First-principles data

Task: estimate the r²SCAN+rVV10 result for the reaction Al-O + NH3 → Al-NH2 + H-O of one molecule with one Al-O bond in amorphous Al2SiO5 network (reaction at one typical 1.8 Å bond, where the attacked Al has 4 O ligands and the departing O binds 1 Si and 2 Al at 92° and 138° to that bond) (remark: this method missed its lab check on reaction energies; a learned potential made the glass; other bonds change too; the search is unsure in glasses with a metal).
Answer: Gibbs free energy of reaction at 25 °C with each gas at 1 bar 2.07 eV, Gibbs free energy of reaction at 400 °C with each gas at 1 bar 2.73 eV and Gibbs free energy of reaction at 900 °C with each gas at 1 bar 3.57 eV